Computed values

RPBE on r²SCAN geometries predicts that vacancy-assisted Ir migration in orthorhombic Ni2Si (Pnma) (on Ni's site, paired with a vacancy of Ni, axes b < a < c) (remark: not checked against measurements) has an impurity–vacancy binding energy (positive if attractive) of 0.18 eV.

r²SCAN predicts that Si on Ta's site in amorphous Ni50Ta50 (mean over sites) (remark: not checked against measurements; a learned potential made the glass; some hops differ from the host atom's; only 2 sites gave a value; sites were chosen for an easy hop of the host's atom) has a solute–vacancy binding energy for an adjacent Ta vacancy (positive = attraction) of -0.13 eV.

rev-vdW-DF2//r²SCAN+rVV10 gives the etch step (*O)2SiF2 + HCl(g) + NH3(g) → (*O)SiClF2 + *OH + NH3(g) (HCl breaking the Si-O back bond, with NH3 as the proton's relay; once the site has reacted with 1 HF) on amorphous SiO2 with a surface OH density of 4.1 nm⁻² (at the Si that starts bonded to F at 1.57, F at 1.58, O at 1.60 and O at 1.61 Å, whose 1.61 Å bond breaks, 1.45 nm² cell) (remark: r2SCAN+rVV10 missed its lab check on barriers; a higher saddle may lie on the way; one patch of a glass that a learned potential made; one site of one small amorphous model; the product is barely a minimum; the saddle covers only a later part of the step; the saddle covers only part of the step; the surface is metastable, as it has a lower form) a reverse activation barrier with respect to the adsorbed final state of 0.02 eV.

HSE predicts that Hf-site vanadium in monoclinic HfO2 (charge +2, spin 1/2, about C1 symmetry, nucleus: Hf with 7 O at 2.01 to 2.29 Å, 2.14 Å from the atom with the most spin) (remark: hardly checked against measurements for such a metal; a lower, rearranged state exists; the isotropic part lacks core polarization) has a ¹⁷⁷Hf Fermi contact hyperfine interaction of -18.2 MHz and a ¹⁷⁷Hf anisotropic hyperfine parameter b (A∥ = a + 2b) of -0.73 MHz.

optB88-vdW//rev-vdW-DF2 predicts that RuCl2(CO)3* → RuCl2(CO)2* + CO* on RuAl(100) with Al termination and a C2H5 precoverage of 3.7 per nm² (1.07 nm² cell) (remark: the same calculation in rev-vdW-DF2 missed its lab check on clean surfaces' barriers; it binds differently on the clean surface) has a change in apparent activation energy relative to the clean surface, both measured from the gas phase of 1.09 eV.

B2GP-PLYP-D3(BJ)//ωB97X-D3(BJ) gives the gas-phase ion-pair formation e⁻ + LaEt2(OH) → LaEt(OH)⁺ (rearranged) + C2H5⁻ + e⁻ (remark: not checked against measurements) a thermodynamic threshold (T = 0 K) of 7.67 eV.

r²SCAN with semicore states predicts that an In atom (bonded to 6 O at 2.08 to 2.43 Å) in In-Ga-Zn oxide (amorphous, 2:1:2 metal atomic ratio) (defect-free, quenched sample 7) (remark: such values missed their lab check, which had only other elements; a learned potential made the glass) has a QCC C_Q for In-115 of -245 MHz.

LAK on r²SCAN geometries predicts that an O atom (bonded to 1 In and 2 Ga at 1.84 to 2.12 Å) in amorphous indium gallium oxide with an atomic In:Ga ratio of 1:5 (defect-free, quenched sample 7) (remark: such values missed their lab check; a learned potential made the glass) has a ¹⁷O quadrupolar coupling constant C_Q of 3.36 MHz.

transition-state theory on HSE06-D3(BJ)//r²SCAN+rVV10 predicts that the reaction SiH2Cl2(g) → SiHCl2* + H* (dissociative adsorption) at the two atoms of one dimer (bare Si and bare Si) on clean Si(001)-(2×1) (2.36 nm² cell) (remark: r2SCAN+rVV10 missed its lab check on barriers) has a lg(k/s⁻¹), adsorbed state → TS, at 800 °C of 10.4 and a lg(k/s⁻¹), adsorbed state → TS, at 1000 °C of 10.6.

LAK on r²SCAN geometries gives an O atom (bonded to 4 Zn; 3.49 Å from the defect) at interstitial H (charge +1; as a hydroxyl; nearest metals Zn at 2.4 Å, Zn at 2.5 Å, Zn at 2.5 Å, Zn at 2.6 Å and Zn at 2.6 Å) in amorphous indium zinc oxide with an atomic In:Zn ratio of 1:5 (remark: such values missed their lab check; a learned potential made the glass; includes a lasting rearrangement of the glass) a ¹⁷O quadrupolar coupling constant C_Q of -0.84 MHz.

r²SCAN molecular dynamics gives the recoil ejection of TiO from the surface of TiN(100) with each replaced N exchanged for 2 O, 8.4 per nm², starting from the bare surface (kick along the outward normal to the group TiO as a whole with ligands that it shared with its neighbours, which has 1 Ti-N, 3 Ti-O and 2 O-Ti bonds to the surface and whose Ti lies 2.55 Å below the highest atom, 0.71 nm² cell at 0 K, one trajectory after a recoil of 12.57 eV) an upward displacement of the TiO after 99.55 fs of 3.54 Å, an upward displacement of the TiO after 127.61 fs of 4.05 Å, an upward displacement of the TiO after 155.68 fs of 4.51 Å and an upward displacement of the TiO after 189.37 fs of 5.03 Å.

PBEsol on HSE06 geometries predicts that a Pd_Ga center in GaN (charge -1, spin 1, about Cs symmetry, nucleus: Ga with 4 N at 1.91 to 1.95 Å, 3.19 Å from the atom with the most spin) has a ⁶⁹Ga quadrupole coupling constant of -7.80 MHz and a spin density integrated over the atom's Voronoi cell of 0.007 electrons.

r²SCAN gives the Ca_Al–Zn_Al center in AlN (in its lowest form at each charge) (remark: not checked against measurements) a lowest eigenvalue of the elastic dipole tensor in charge state 0 (positive for lattice expansion) of 14.8 eV, an intermediate principal elastic dipole component, charge 0 (sign convention: positive = expansive) of 22.6 eV and a highest principal component of the elastic dipole tensor, P_max (charge state 0, positive for expansion of the host) of 22.9 eV.

r²SCAN with half a core hole gives an O atom (neighbours Zn at 1.88 Å (which has 4 O), Zn at 1.97 Å (4 O), Zn at 2.01 Å (4 O), Zn at 2.06 Å (4 O)) in amorphous Ga-Zn oxide (Ga:Zn = 1:5) (defect-free, quenched sample 1, 1 eV broadening, energy scale calibrated to ZnO's measured peak) (remark: such values missed their lab check; a learned potential made the glass) a rising-edge energy at 0.25 Mb in the O K-edge absorption spectrum of 531.65 eV, a centroid energy of the O K-edge absorption spectrum between 528 and 548 eV of 538.94 eV, a X-ray absorption peak energy E_p (O K edge, 1st of 3 peaks) of 537.1 eV, an E_peak (O K-edge XAS, 2nd of 3 peaks) of 542.3 eV and an energy of the 3rd of 3 absorption maxima at the oxygen K edge of 545.0 eV.

HISS predicts that a Sc_La center in hexagonal La2O3 (net spin 0 μB at charge 0 and 1 μB at charge -1) (remark: the host itself traps this carrier about as well; this method missed its lab check) has a trap level E_t − E_v (0/−) of 5.55 eV and a trap depth E_c − E_t (0/−) of 0.34 eV.

LAK ΔSCF on r²SCAN geometries gives a Zr atom (bonded to 7 O at 2.06 to 2.28 Å; bonded to the added O; 2.7 Å into the orthorhombic Hf0.5Zr0.5O2 from the electrode's outer plane that the polarization points towards) at interstitial O (1.9 Å into the orthorhombic Hf0.5Zr0.5O2 from the electrode's outer plane that the polarization points towards) in a stack of orthorhombic Hf0.5Zr0.5O2 between W(001) electrodes with 6.0 more O per nm² (remark: atoms' shifts narrowly missed their lab check; one small model of the interface; the stack has a lower, rebuilt form; includes a wider rearrangement of the stack; a final state screened by an electron from the metal, up to 1 eV under the poorly screened one; the oxide's binding energies are probably too high) a Zr 3d core-level shift relative to the free ZrF4 molecule (solid BE from E_F, molecular BE from E_vac) of -9.20 eV.